Computed values

A Zn atom (neighbours O at 1.91, 2.02, 2.06, 2.19 and 2.41 Å; nearest metal Ga at 2.79 Å) in amorphous InGaZnO4 with a low mass density of 5.53 g cm⁻³ (defect-free quenched configuration #1) was studied in r²SCAN ΔSCF (remark: not checked against measurements; a learned potential made the glass), where its core-level Zn 2p binding-energy shift (relative to its element's mean in the defect-free film) equals 0.18 eV.